Simulation summary

## hydrogenated amorphous silicon carbon nitride (SiCN:H) with 39 at.% H (model composition Si₃₆N₂₂C₂₈H₅₄), reaction Si-N + H2O → Si-OH + H-N of one molecule with one Si-N bond, final state of the reaction at one typical site: 1.72 Å bond, attacked Si with 4 N neighbors, leaving N with 3 Si neighbors, angles to the bond 120° and 127°
r²SCAN+rVV10 results
remark: the glass is a bond-switching model; other bonds change too; the attacked bond doesn't fully break
distance between the attacked Si and the leaving N: 1.85 angstrom
r(Si_attacked–O_molecule): 1.96 angstrom
internuclear distance r from the transferred H to the O of the attacking molecule: 1.98 angstrom
interatomic distance between the departing N and the migrating H: 1.03 angstrom

## amorphous Si₂N₂O network, reaction Si-N + H2 → Si-H + H-N of one molecule with one Si-N bond, at one 1.73 Å bond picked as typical, with the attacked Si bonded to 1 O and 3 N, and the leaving N to 3 Si at angles of 86° and 119° to the bond, at the transition state
r²SCAN+rVV10 results
remark: a learned potential made the glass; other bonds change too; the highest of 3 saddles; the attacked bond doesn't fully break
distance between the attacked Si and the leaving N: 1.88 angstrom
Si–H distance (attacked atom to the molecule's attacking atom): 2.25 angstrom
d(H_attacking–H_transferred): 1.82 angstrom
interatomic distance between the departing N and the migrating H: 1.03 angstrom